First-principles data

Calculations on N adatom on fcc Ir(110), one per surface cell (125 Å² surface cell) with r2SCAN meta-GGA (remark: not checked against measurements) yield a k∥-conserving fraction of electron reflection of 0.76 and a fraction of electrons undergoing interband reflection of 0.31.
Calculations on hcp Ru(10-11) with 16.2 O atoms per nm², deposited at random and annealed (mean of 2 samples, cut with its top layer 0.34 Å above the next, 105 Å² surface cell) with r2SCAN meta-GGA (remark: not checked against measurements) yield a k∥-conserving fraction of electron reflection of 0.30 and a fraction of electrons undergoing interband reflection of 0.62.
With r2SCAN meta-GGA, we obtain for CsCl-type RhAl(110) with one C adatom per surface cell (100 Å² surface cell) (remark: not checked against measurements; a wider cell would probably scatter more) a k∥-conserving fraction of electron reflection of 0.70 and a fraction of electrons undergoing interband reflection of 0.18.
With r2SCAN meta-GGA, we obtain for the clean, atomically smooth (100) surface of body-centered cubic molybdenum (159 Å² surface cell) (remark: not checked against measurements; the bare face reconstructs in this cell) a k∥-conserving fraction of electron reflection of 0.89 and a fraction of electrons undergoing interband reflection of 0.38.
With r2SCAN meta-GGA, we obtain for C-covered NiSi(010) (MnP structure type), 7.9 C atoms nm⁻², random deposition followed by annealing (mean of 2 samples, 114 Å² surface cell) (remark: not checked against measurements) a k∥-conserving fraction of electron reflection of 0.48 and a fraction of electrons undergoing interband reflection of 0.49.
Calculations on CsCl-type NiAl(110) with one Ti adatom per surface cell (93 Å² surface cell) with r2SCAN meta-GGA (remark: not checked against measurements) yield a k∥-conserving fraction of electron reflection of 0.57 and a fraction of electrons undergoing interband reflection of 0.10.
Calculations on fcc Rh(100) with 4.3 Cl atoms per nm², deposited at random and annealed (mean of 2 samples, 116 Å² surface cell) with r2SCAN meta-GGA (remark: not checked against measurements) yield a k∥-conserving fraction of electron reflection of 0.39 and a fraction of electrons undergoing interband reflection of 0.45.
With r2SCAN meta-GGA, we obtain for Si-terminated fluorite NiSi2(111) with one adsorbed N atom per cell (cut with its top layer 0.78 Å above the next (Ni) layer, 151 Å² surface cell) (remark: not checked against measurements) a k∥-conserving fraction of electron reflection of 0.91 and a fraction of electrons undergoing interband reflection of 0.26.
With r2SCAN meta-GGA, we obtain for fcc Cu(111) with one adsorbed S atom per cell (89 Å² surface cell) (remark: not checked against measurements) a k∥-conserving fraction of electron reflection of 0.55 and a fraction of electrons undergoing interband reflection of 0.00.
With r2SCAN meta-GGA, we obtain for Si-terminated fluorite CoSi2(100) roughened by a half-monolayer strip of its own atoms between two straight steps (steps about 15.0 Å apart, 113 Å² surface cell) (remark: not checked against measurements; the bare face reconstructs in this cell) a k∥-conserving fraction of electron reflection of 0.29 and a fraction of electrons undergoing interband reflection of 0.42.
Calculations on fcc Al(111) with 8.1 × 10¹⁴ N atoms/cm², randomly deposited and annealed (mean of 2 samples, 111 Å² surface cell) with r2SCAN meta-GGA (remark: not checked against measurements) yield a k∥-conserving fraction of electron reflection of 0.26 and a fraction of electrons undergoing interband reflection of 0.10.
With r2SCAN meta-GGA, we obtain for Al-terminated θ-CuAl2(110) under a thin melt-quenched Ta layer (layer of 26 atoms per nm², mean of 2 samples, cut with its top layer 1.35 Å above the next (Al) layer, termination variant 1, 163 Å² surface cell) (remark: not checked against measurements; a learned potential made the layer; so thin a layer can crystallize, which makes the result depend on the cell) a k∥-conserving fraction of electron reflection of 0.26 and a fraction of electrons undergoing interband reflection of 0.52.
Calculations on MnP-type PtSi(010) with one O adatom per surface cell (134 Å² surface cell) with r2SCAN meta-GGA (remark: not checked against measurements) yield a k∥-conserving fraction of electron reflection of 0.52 and a fraction of electrons undergoing interband reflection of 0.42.
With r2SCAN meta-GGA, we obtain for Al-terminated θ-CuAl2(110) roughened by a half-monolayer strip of its own atoms between two straight steps (cut with its top layer 1.35 Å above the next (Al) layer, termination variant 1, steps about 12.7 Å apart, 122 Å² surface cell) (remark: not checked against measurements) a k∥-conserving fraction of electron reflection of 0.32 and a fraction of electrons undergoing interband reflection of 0.39.
With r2SCAN meta-GGA, we obtain for bcc W(100) surface with one S adatom per surface cell (161 Å² surface cell) (remark: not checked against measurements; the bare face reconstructs in this cell) a k∥-conserving fraction of electron reflection of 0.72 and a fraction of electrons undergoing interband reflection of 0.35.
With r2SCAN meta-GGA, we obtain for Al-terminated L12 Al3Sc(100) under a thin melt-quenched SiO2 layer (layer of 38 atoms per nm², mean of 2 samples, 134 Å² surface cell) (remark: not checked against measurements; a learned potential made the layer) a k∥-conserving fraction of electron reflection of 0.39 and a fraction of electrons undergoing interband reflection of 0.34.
With r2SCAN meta-GGA, we obtain for Al-terminated C2/m CuAl(001) with 15.8 O atoms per nm², deposited at random and annealed (mean of 2 samples, cut with its top layer 0.22 Å above the next (Al) layer, termination variant 1, 146 Å² surface cell, cell with β = 125°) (remark: not checked against measurements; the bare face reconstructs in this cell) a k∥-conserving fraction of electron reflection of 0.60 and a fraction of electrons undergoing interband reflection of 0.47.
Calculations on O-covered IrAl(110) (CsCl structure type), 15.8 O atoms nm⁻², random deposition followed by annealing (mean of 2 samples, 101 Å² surface cell) with r2SCAN meta-GGA (remark: not checked against measurements; a wider cell would probably scatter more) yield a k∥-conserving fraction of electron reflection of 0.76 and a fraction of electrons undergoing interband reflection of 0.13.
Calculations on PtAl2(110) (CaF2 structure) with 1 F_ads per cell (148 Å² surface cell) with r2SCAN meta-GGA (remark: not checked against measurements) yield a k∥-conserving fraction of electron reflection of 0.90 and a fraction of electrons undergoing interband reflection of 0.24.
With r2SCAN meta-GGA, we obtain for Pmmn Cu3Al(100) with one adsorbed C atom per cell (92 Å² surface cell, with the a axis shorter than b) (remark: not checked against measurements) a k∥-conserving fraction of electron reflection of 0.61 and a fraction of electrons undergoing interband reflection of 0.41.
Calculations on D513 Cu2Al3(11-20) under a thin melt-quenched TiN layer (layer of 44 atoms per nm², mean of 2 samples, 142 Å² surface cell) with r2SCAN meta-GGA (remark: not checked against measurements; a learned potential made the layer; so thin a layer can crystallize, which makes the result depend on the cell; a wider cell would probably scatter more) yield a k∥-conserving fraction of electron reflection of 0.43 and a fraction of electrons undergoing interband reflection of 0.31.
With r2SCAN meta-GGA, we obtain for O-covered ScAl(110) (CsCl structure type), 7.8 O atoms nm⁻², random deposition followed by annealing (mean of 2 samples, 128 Å² surface cell) (remark: not checked against measurements; the bare face reconstructs in this cell) a k∥-conserving fraction of electron reflection of 0.54 and a fraction of electrons undergoing interband reflection of 0.27.
With r2SCAN meta-GGA, we obtain for Al2O3-capped fcc Ir(110) with a thin, melt-quenched cap (layer of 52 atoms per nm², mean of 2 samples, 125 Å² surface cell) (remark: not checked against measurements; a learned potential made the layer) a k∥-conserving fraction of electron reflection of 0.59 and a fraction of electrons undergoing interband reflection of 0.36.
With r2SCAN meta-GGA, we obtain for bcc W(100) with a thin SiC capping layer made by melt-quenching (layer of 44 atoms per nm², mean of 2 samples, 161 Å² surface cell) (remark: not checked against measurements; a learned potential made the layer; the bare face reconstructs in this cell) a k∥-conserving fraction of electron reflection of 0.58 and a fraction of electrons undergoing interband reflection of 0.29.
With r2SCAN meta-GGA, we obtain for D513 Ni2Al3(11-20) with one adsorbed Cl atom per cell (135 Å² surface cell) (remark: not checked against measurements) a k∥-conserving fraction of electron reflection of 0.79 and a fraction of electrons undergoing interband reflection of 0.26.
Calculations on melt-quenched TiN thin film on MnP-type RhSi(010) (layer of 44 atoms per nm², mean of 2 samples, 142 Å² surface cell) with r2SCAN meta-GGA (remark: not checked against measurements; a learned potential made the layer; so thin a layer can crystallize, which makes the result depend on the cell) yield a k∥-conserving fraction of electron reflection of 0.61 and a fraction of electrons undergoing interband reflection of 0.59.
Calculations on bcc Mo(100) under a thin melt-quenched SiC layer (layer of 44 atoms per nm², mean of 2 samples, 159 Å² surface cell) with r2SCAN meta-GGA (remark: not checked against measurements; a learned potential made the layer; the bare face reconstructs in this cell) yield a k∥-conserving fraction of electron reflection of 0.59 and a fraction of electrons undergoing interband reflection of 0.33.
Calculations on fcc Cu(111) with a thin Ta capping layer prepared by melt-quenching (layer of 26 atoms per nm², mean of 2 samples, 89 Å² surface cell) with r2SCAN meta-GGA (remark: not checked against measurements; a learned potential made the layer; so thin a layer can crystallize, which makes the result depend on the cell) yield a k∥-conserving fraction of electron reflection of 0.26 and a fraction of electrons undergoing interband reflection of 0.00.
With r2SCAN meta-GGA, we obtain for Mo/Si-terminated A15 Mo3Si(100) with one adsorbed H atom per cell (95 Å² surface cell) (remark: not checked against measurements) a k∥-conserving fraction of electron reflection of 0.81 and a fraction of electrons undergoing interband reflection of 0.42.